Formula  Theory  Final-state energy relative to the initial state of the hop [eV]  Em [eV]
Ge hopping along Si⁰-Si³⁺-O at a Si(110)/SiO2 interface, model D (entry 6: Si-Si 2.37 Å, Si-O-Si 125°)  r²SCAN (VASP, relaxed, test path: True)  0.495  0.992
B hopping along Si²⁺-Si³⁺-O at a Si(001)/SiO2 interface, model B (entry 6: Si-Si 2.32 Å, Si-O-Si 137°)  PET-MAD (a learned potential)  -0.590  0.721
oxygen migration along the O–Si⁴⁺–O path in a-SiO2 (model D, site 40, Si–O–Si angles 123° and 128°)  HSE06 (CP2K, on relaxed structures)  1.31  2.71
Si(001)/SiO2 interface (model A) with Si hopping via O-Si⁴⁺-O around site 1 (θ(Si-O-Si) = 118°, 132°)  HSE06 (CP2K, on a learned potential's structure)  -0.836  0.344
one carbon atom migrating via the Si⁰–Si⁺¹–O pathway (entry 55, with a 2.30 Å Si–Si bond and a 148° Si–O–Si angle) at the model A interface between (110) silicon and SiO2 at a strain of -6.0%  PET-MAD (a learned potential)  3.05  3.43